crystal; symmetry; functional; remark; formation energy [eV/atom]
trigonal InB3P3As; #156; optB88-vdW; doubtful: it includes the strain energy of another functional's geometry; -0.04
Pb3S2I2; C2/m; rev-vdW-DF2; -; -0.77